TaBiBa2O6 (space group P4/mmm) by revPBE -> density of states within about 0.2 eV of the Fermi energy 0.095 states/eV per atom
NiSrBaO3 (space group Imm2), at 3 GPa by DFT-PBEsol -> unit cell dimension a 3.713 angstrom, lattice parameter b 3.808 angstrom, unit-cell parameter c 12.56 angstrom, density ρ 6.200 g/cc, average nearest-neighbor distance 2.113 angstrom, avg. NN distance at the Ni site (4 neighbors) 1.903 angstrom
AlNiCoRu (space group F-43m) by WC -> net spin moment 0.4 μB/atom
AlGaZnSe4 (space group I-4), at 2 GPa by DFT-r2SCAN -> relative volume variation -4.034 %
MnFeC2O6 (space group R-3), +3% biaxial strain in the (0001) plane, other dimensions held by DFT-PBE (remark: doubtful) -> ΔE vs. the undeformed cell 16.10 meV atom⁻¹
Zr2LaNaO6 (space group Amm2) by DFT-PBEsol (remark: doubtful: it includes the strain energy of another functional's geometry) -> formation energy per atom -3.2 eV atom⁻¹
AlScZnO4 (space group Imma), at the lattice parameters of ZnGaAlO4 by MACE-MPA-0+D3(BJ) (machine-learned potential) -> bulk elastic modulus 239 GPa
Ga2AlSb3Te9, two-dimensional crystal by DFT-PBEsol (remark: doubtful) -> vacuum work function 5.0 eV
LaYO3 (space group P3m1), at 7.5 GPa by PBE0@PBE -> computed E_gap 6.6 eV
AlYSc2N4 (space group C2/m), at the lattice parameters of Sc2InAlN4 by DFT-PBE -> average nearest-neighbor distance 2.167 angstrom, avg. NN distance at the Y site (6 neighbors) 2.305 angstrom
Zn5S2Se2Te (space group R3m), (0001) biaxial strain, ε = +0.8% by DFT-PBEsol -> computed E_gap 0.4 eV
tin(II) selenide (SnSe), two-dimensional crystal, biaxially strained in plane by +4.5% by SevenNet-l3i5 (machine-learned potential) -> ΔE vs. the undeformed cell 18.74 meV atom⁻¹, mean in-plane 2D stress (positive = tensile) 1.264 N/m
dyscrasite (Ag3Sb) (space group Pmm2) by DFT-r2SCAN -> longest Sb–neighbour distance in the first coordination sphere 3.189 angstrom
Mo5B6 (space group Cmmm) by DFT-PBE -> density of states within about 0.4 eV of the Fermi energy 0.412 states/eV per atom
NbPb2BiO6 (space group Pmm2) by DFT (LDA) -> average electron effective mass 0.54 m_e
PbZrO3 (space group Amm2) by CHGNet 0.3.0 (machine-learned potential) (remark: without LO-TO splitting) -> maximum zone-center phonon frequency (no LO-TO splitting) 510 cm-1
Cu3V2Sb4 (space group P63/mmc) by DFT-PBEsol -> atomic volume 18 A^3/atom
AlInSc2O6 (space group R3), R3 chemical order, 46% hetero-pairs by DFT-PBE -> energy per atom referenced to the R3-ordered phase with 54% unlike pairs 9.108 meV atom⁻¹
CrMoNi6 (space group Pmm2) by DFT-PBE -> atomic volume 12 A^3/atom
MoZrN2 (space group P-3m1) by DFT-PBE (remark: doubtful) -> density of states within about 0.2 eV of the Fermi energy 0.337 states/eV per atom
PtSnS2Se2 (space group P2/m) by rev-vdW-DF2 -> formation energy per atom -0.4 eV atom⁻¹
SnWSe4 (space group P-6m2) by DFT (LDA) -> atomic volume 22 A^3/atom
GaInSSe (space group P3m1), (0001) biaxial strain, ε = +3.6% by DFT (LDA) -> ΔE vs. the undeformed cell 18.36 meV atom⁻¹, average of the two in-plane principal stresses (tension taken as positive) 3.326 GPa
chalcopyrite LISe by PBE+D3(BJ) -> m_h* (harmonic average over directions) 0.435 m_e